r²SCAN run on Pd3 S2 Sn2 (No. 199) finished: cell parameter a = 8.220 Å
r²SCAN run on Hf2 Pd1 Si2 (No. 12), aluminum at the silicon position (next to 5 Hf, 3 Pd and 1 Si), 1 in 12 finished: cell parameter a = 10.17 Å, lattice parameter b = 3.935 Å, lattice parameter c = 9.446 Å, mean distance between the dopant and its 9 nearest neighbours = 2.679 Å, per-atom volume change ΔV/V_0 = 0.695 %